Computed values

When ordered Ba<sub>0.25</sub>Sr<sub>0.75</sub> [Fm-3m, #225] is calculated with r²SCAN, the magnetic moment is 0.00 Bohr magnetons per atom. We ran r²SCAN on SmAuS<sub>2</sub> [R-3m, #166] (remark: 4f moments left out) and found that its magnetic moment is 0.00 Bohr magnetons per atom. We ran r²SCAN+rVV10 on LuAgMgCl6 [P312] and found that its magnetic moment is 0.00 Bohr magnetons per atom. When lithium niobate-type MgGeO<sub>3</sub> is calculated with r²SCAN, the magnetic moment is 0.00 Bohr magnetons per atom. When Pd<sub>3</sub>CdTlPb [P-6m2, #187] is calculated with r²SCAN, the magnetic moment is 0.00 Bohr magnetons per atom. We ran r²SCAN+rVV10 on KNaHF [R3m, #160] and found that its magnetic moment is 0.00 Bohr magnetons per atom. When YbNi [Pm-3m, #221] is calculated with r²SCAN+rVV10, the magnetic moment is 0.00 Bohr magnetons per atom. When Li<sub>2</sub>IrIn [F-43m, #216] is calculated with GGA-PBEsol, the magnetic moment is 0.00 Bohr magnetons per atom. We ran r²SCAN+rVV10 on Hg<sub>3</sub>SbS<sub>4</sub>Cl [P6<sub>3</sub>mc, #186] and found that its magnetic moment is 0.00 Bohr magnetons per atom. When Cs<sub>2</sub>Ge<sub>2</sub>O<sub>3</sub> [R-3m, #166] is calculated with r²SCAN, the magnetic moment is 0.00 Bohr magnetons per atom. When TaCuGeSi [P4/nmm] is calculated with r²SCAN, the magnetic moment is 0.00 Bohr magnetons per atom. When Th(CN2)2 [I4/mcm] is calculated with r²SCAN+rVV10, the magnetic moment is 0.00 Bohr magnetons per atom. When Sc<sub>2</sub>OS [P6<sub>3</sub>/mmc, #194] is calculated with r²SCAN, the magnetic moment is 0.00 Bohr magnetons per atom. When AuGeP [Cc, #9] is calculated with optB86b-vdW, the magnetic moment is 0.00 Bohr magnetons per atom. When KAuC<sub>3</sub> [P-3m1, #164] is calculated with r²SCAN+rVV10, the magnetic moment is 0.00 Bohr magnetons per atom. We ran r²SCAN on K<sub>2</sub>MgPd<sub>2</sub> [P-1, #2] and found that its magnetic moment is 0.00 Bohr magnetons per atom. When SeO<sub>2</sub> [P4<sub>1</sub>2<sub>1</sub>2, #92] is calculated with r²SCAN+rVV10, the magnetic moment is 0.00 Bohr magnetons per atom. When KNa<sub>2</sub>H<sub>3</sub> [P-3m1, #164] is calculated with rev-vdW-DF2, the magnetic moment is 0.00 Bohr magnetons per atom. We ran r²SCAN on NaLiSiS<sub>3</sub> [Cc, #9] and found that its magnetic moment is 0.00 Bohr magnetons per atom. We ran GGA-PBEsol on LiLaPd<sub>2</sub> [Fm-3m, #225] and found that its magnetic moment is 0.00 Bohr magnetons per atom. We ran GGA-PBEsol on MgSiH<sub>6</sub> [R-3, #148] and found that its magnetic moment is 0.00 Bohr magnetons per atom. We ran r²SCAN on BiNbO<sub>4</sub> [P2/c, #13] and found that its magnetic moment is 0.00 Bohr magnetons per atom. We ran r²SCAN+rVV10 on BaPb3Bi4 [P4/mmm] and found that its magnetic moment is 0.00 Bohr magnetons per atom. When Ba<sub>3</sub>Pd<sub>2</sub>Bi<sub>2</sub>S [Cmcm, #63] is calculated with r²SCAN, the magnetic moment is 0.00 Bohr magnetons per atom. When Ti<sub>3</sub>In [Pm-3n, #223] is calculated with GGA-PBEsol, the magnetic moment is 0.00 Bohr magnetons per atom. We ran r²SCAN on AlTi<sub>4</sub>N<sub>5</sub> [I4/mmm, #139] and found that its magnetic moment is 0.00 Bohr magnetons per atom. We ran r²SCAN on AgCdVO4 [Cm] and found that its magnetic moment is 0.00 Bohr magnetons per atom. When Li<sub>2</sub>HfI<sub>6</sub> [R-3, #148] is calculated with r²SCAN+rVV10, the magnetic moment is 0.00 Bohr magnetons per atom. When ScOI [Pmmn, #59] is calculated with vdW-DF-cx, the magnetic moment is 0.00 Bohr magnetons per atom. When Li<sub>3</sub>Au<sub>3</sub>GeBi<sub>2</sub> [Imm2, #44] is calculated with r²SCAN, the magnetic moment is 0.00 Bohr magnetons per atom. We ran r²SCAN on Rb2K(TeO3)F [Cm] and found that its magnetic moment is 0.00 Bohr magnetons per atom. We ran r²SCAN on K<sub>2</sub>Au<sub>3</sub> [Immm, #71] and found that its magnetic moment is 0.00 Bohr magnetons per atom.